First-principles data

Crystal	Case	Theory	Remark	Result
Ti-doped monoclinic ZrO2 (P21/c) with 6.25% of cation sites substituted	on a (111) polar-phase template at -1% epitaxial strain, in its own energetically favored orientation, one Zr30Ti2O64 quasirandom configuration	r2SCAN+rVV10	the monoclinic phase is strongly distorted	effective coordination number of Ti 5.2; mean bond length of Ti 1.957 Å; effective coordination number of Zr 6.3; mean bond length of Zr 2.125 Å; effective coordination number of O 3.2; mean bond length of O 2.115 Å
Ti-doped monoclinic HfO2 (P21/c) with 6.25% of cation sites substituted	on a (111) polar-phase template at +1% epitaxial strain, in its own energetically favored orientation, one Hf30Ti2O64 quasirandom configuration	r2SCAN+rVV10	the monoclinic phase is strongly distorted	effective coordination number of Ti 5.3; mean bond length of Ti 1.963 Å; effective coordination number of Hf 6.1; mean bond length of Hf 2.109 Å; effective coordination number of O 3.1; mean bond length of O 2.101 Å
monoclinic (P21/c) Hf0.5Zr0.5O2 with Ti on 6.25% of the cation sites	clamped to the polar phase's (111) plane at +3% biaxial strain, in its own lowest orientation, one quasi-random Hf15Zr15Ti2O64 cell	r2SCAN+rVV10	-	effective coordination number of Ti 5.9; mean bond length of Ti 2.022 Å; effective coordination number of Hf 6.7; mean bond length of Hf 2.129 Å; effective coordination number of Zr 6.7; mean bond length of Zr 2.140 Å